Calculated properties

compound & space group & system & method & remark & result \\
\hline
neodymium aluminum borate (NdAl₃(BO₃)₄) & No. 15 & - & r2SCAN & - & isochoric specific heat at 298 K 0.634 J/(g K) \\
P₂S₇ & No. 2 & - & r²SCAN+rVV10 & without LO-TO splitting & highest zone-center phonon frequency 708 cm⁻¹ \\
ZnMn₂O₆ & No. 162 & - & r²SCAN+U & without LO-TO splitting & highest zone-center phonon frequency 657 cm⁻¹ \\
CaGd₂O₄ & No. 62 & at 300 kelvin & r2SCAN & - & lattice thermal conductivity (a) 1.8 W/(m K); lattice thermal conductivity (b) 3.8 W/(m K); lattice thermal conductivity (c) 1.6 W/(m K) \\
Ge3SiO8 & P3221 & electrons & r²SCAN+SOC & - & Seebeck coefficient at 900 K (doping 1e+18 per cm³) -539 μV/K; Seebeck coefficient at 900 K (doping 1e+19 per cm³) -342 μV/K; Seebeck coefficient at 900 K (doping 1e+20 per cm³) -160 μV/K \\
C₂H₈ONI & No. 2 & - & r²SCAN+rVV10 & - & rms displacement at 298 K (O, a) 0.187 Å; rms displacement at 298 K (O, b) 0.177 Å; rms displacement at 298 K (O, c) 0.222 Å; rms displacement at 298 K (N, a) 0.176 Å; rms displacement at 298 K (N, b) 0.187 Å; rms displacement at 298 K (N, c) 0.181 Å \\
AgPb₂Br₅ & No. 15 & - & r²SCAN and r²SCAN+rVV10 & - & static dielectric constant 40 \\
BaSrMgS₃ & No. 62 & at 300 kelvin & r²SCAN+rVV10 & - & frequency below which heat is carried (50%) 41 cm-1; frequency below which heat is carried (90%) 148 cm-1 \\
FeAlCrO₄ & No. 15 & - & r²SCAN+U and HSE06 & - & strongest infrared line 427 cm-1; strongest infrared line's intensity 885 km/mol; total infrared intensity 5458 km/mol; highest polar longitudinal frequency 766 cm-1 \\
Ag₃SeO₃F₃ & No. 146 & positive charge carriers (holes) & r²SCAN+SOC & The undoped crystal's own electrons and holes change the coefficient by 10 μV/K or more up to 10²¹ per cm³ at 300 K, up to 10²¹ at 600 K and up to 10²¹ at 900 K, and the second set's often at heavier doping and lower temperature too. Those values, of which some even have their sign reversed, hang on the overlap, and on giving electrons and holes the same relaxation time. r2SCAN can close a real gap. HSE06 gives these bands a gap of 0.95 eV; The holes are so heavy that they may hop rather than move in bands, which the calculation assumes & Seebeck coefficient at 900 K (doping 1e+18 per cm³) -72 μV/K; Seebeck coefficient at 900 K (doping 1e+19 per cm³) -72 μV/K; Seebeck coefficient at 900 K (doping 1e+20 per cm³) -70 μV/K; Seebeck coefficient at 900 K (doping 1e+21 per cm³) -37 μV/K \\
RuIn₃ & No. 136 & n-type conduction & r²SCAN+SOC & The undoped crystal's own electrons and holes change the coefficient by 10 μV/K or more up to 10¹⁹ per cm³ at 600 K and up to 10²⁰ at 900 K, and the second set's often at heavier doping and lower temperature too. Those values, of which some even have their sign reversed, hang on the gap, and on giving electrons and holes the same relaxation time. HSE06 gives these bands a gap of 0.56 eV & Seebeck coefficient at 600 K (doping 1e+18 per cm³) 200 μV/K; Seebeck coefficient at 600 K (doping 1e+19 per cm³) -142 μV/K; Seebeck coefficient at 600 K (doping 1e+20 per cm³) -338 μV/K; Seebeck coefficient at 600 K (doping 1e+21 per cm³) -171 μV/K \\
spinel manganese ferrite & - & - & r²SCAN+U & - & mean linear thermal expansion (1000 K) 8.3 ppm/K; mean linear thermal expansion (1300 K) 8.4 ppm/K \\
BaMnGe & P4/nmm & - & r2SCAN & - & rms displacement along one axis at 0 K (Ba) 0.041 Å; rms displacement along one axis at 0 K (Mn) 0.049 Å; rms displacement along one axis at 0 K (Ge) 0.045 Å \\
HoCoSi₂ & No. 63 & - & r2SCAN & - & highest phonon frequency 445 cm-1; mean phonon frequency 226 cm-1; Debye temperature of the mean phonon frequency 434 K; widest phonon gap 0 cm-1; zero point energy 42.1 meV/atom; isochoric specific heat at 298 K 0.317 J/(g K) \\
GdPt₃ & No. 221 & - & PBEsol & - & current weighted mean free path at 300 K 11 nm; size of the currents spin polarisation 0.0 % \\
C2H6KN4O4P & Fdd2 & electrons & HSE06+SOC & The electrons are so heavy that they may hop rather than move in bands, which the calculation assumes & Seebeck coefficient at 900 K (doping 1e+18 per cm³) -850 μV/K; Seebeck coefficient at 900 K (doping 1e+19 per cm³) -652 μV/K; Seebeck coefficient at 900 K (doping 1e+20 per cm³) -454 μV/K; Seebeck coefficient at 900 K (doping 1e+21 per cm³) -253 μV/K \\